| formula | symmetry | system | theory | remark | result |
|---|---|---|---|---|---|
| Ga₂I₆Sn | No. 146 | - | HSE06+D3(BJ) | - | calculated max. energy gap near E_F 2.591 eV; calculated energy of the lowest unoccupied state relative to the highest occupied state 2.591 eV |
| Ga₄SeTe₅ | No. 1 | - | WC | doubtful: it includes the strain energy of another functional's geometry | formation energy referenced to the Cc phases of Ga₂Se₃ and Ga₂Te₃ 7.495 meV atom⁻¹ |
| BiO₆Ru₂Sc | No. 146 | aluminum replacing scandium, 1 in every 4 substituted | r2SCAN+SOC | doubtful: the average over energy may be far from the value at the Fermi level itself, and can even change the other way | DOS within ~0.4 eV of E_F 0.613 states/eV per atom |
| Ca₁₂O₄SiSn₃ | No. 123 | - | HSE06 | doubtful: it includes the strain energy of another functional's geometry | formation energy referenced to the Pnma phases of Ca₃SiO and Ca₃SnO 5.588 meV atom⁻¹ |